Within r2SCAN+rVV10, rhombohedral S2 Sb2 Te1 (#160) is found to have a mean atoms-in-molecules (AIM) basin volume for Sb of 22.1 Å^3, a mean atoms-in-molecules (AIM) basin volume for Te of 36.6 Å^3 and a mean atoms-in-molecules (AIM) basin volume for S of 26.8 Å^3.

Within r2SCAN+rVV10, monoclinic As4 Ba3 Cd2 (#12) is found to have a mean atoms-in-molecules (AIM) basin volume for Ba of 27.8 Å^3, a mean atoms-in-molecules (AIM) basin volume for Cd of 22.2 Å^3 and a mean atoms-in-molecules (AIM) basin volume for As of 34.3 Å^3.

orthorhombic Ge2 Pd1 Yb1 (#71) was studied in r2SCAN, where its mean atoms-in-molecules (AIM) basin volume for Yb equals 16.3 Å^3, its mean atoms-in-molecules (AIM) basin volume for Pd equals 20.3 Å^3 and its mean atoms-in-molecules (AIM) basin volume for Ge equals 20.3 Å^3.

tetragonal Co1 Ga5 Y1 (#123) was studied in r2SCAN, where its mean atoms-in-molecules (AIM) basin volume for Y equals 14.7 Å^3, its mean atoms-in-molecules (AIM) basin volume for Co equals 14.0 Å^3 and its mean atoms-in-molecules (AIM) basin volume for Ga equals 18.0 Å^3.

Within r2SCAN, VNi4Ga (C2/m) is found to have a mean atoms-in-molecules (AIM) basin volume for V of 9.2 Å^3, a mean atoms-in-molecules (AIM) basin volume for Ni of 11.7 Å^3 and a mean atoms-in-molecules (AIM) basin volume for Ga of 11.8 Å^3.

Within r2SCAN, ScIrGe (P-62m) is found to have a mean atoms-in-molecules (AIM) basin volume for Sc of 10.4 Å^3, a mean atoms-in-molecules (AIM) basin volume for Ir of 21.8 Å^3 and a mean atoms-in-molecules (AIM) basin volume for Ge of 17.0 Å^3.

orthorhombic Ge1 Mn1 Ni2 (#63) was studied in r2SCAN, where its mean atoms-in-molecules (AIM) basin volume for Ni equals 12.7 Å^3, its mean atoms-in-molecules (AIM) basin volume for Mn equals 11.2 Å^3 and its mean atoms-in-molecules (AIM) basin volume for Ge equals 14.0 Å^3.

Within r2SCAN, tetragonal Ge1 Li2 S4 Sr1 (#121) is found to have a mean atoms-in-molecules (AIM) basin volume for Li of 3.9 Å^3, a mean atoms-in-molecules (AIM) basin volume for Sr of 19.2 Å^3, a mean atoms-in-molecules (AIM) basin volume for Ge of 12.1 Å^3 and a mean atoms-in-molecules (AIM) basin volume for S of 32.3 Å^3.

Within r2SCAN, hexagonal Al3 Ir1 Pd2 Y3 (#189) is found to have a mean atoms-in-molecules (AIM) basin volume for Y of 15.5 Å^3, a mean atoms-in-molecules (AIM) basin volume for Ir of 37.1 Å^3, a mean atoms-in-molecules (AIM) basin volume for Pd of 29.1 Å^3 and a mean atoms-in-molecules (AIM) basin volume for Al of 11.8 Å^3.

Th2Pd (I4/mcm) was studied in r2SCAN, where its mean atoms-in-molecules (AIM) basin volume for Th equals 28.4 Å^3 and its mean atoms-in-molecules (AIM) basin volume for Pd equals 23.0 Å^3.

Within r2SCAN, tetragonal Ga1 Pt2 Rh1 (#123) is found to have a mean atoms-in-molecules (AIM) basin volume for Pt of 16.6 Å^3, a mean atoms-in-molecules (AIM) basin volume for Rh of 14.5 Å^3 and a mean atoms-in-molecules (AIM) basin volume for Ga of 10.4 Å^3.

Within r2SCAN, MoPd5Ag2 (I4/mmm) is found to have a mean atoms-in-molecules (AIM) basin volume for Mo of 13.4 Å^3, a mean atoms-in-molecules (AIM) basin volume for Pd of 15.7 Å^3 and a mean atoms-in-molecules (AIM) basin volume for Ag of 16.0 Å^3.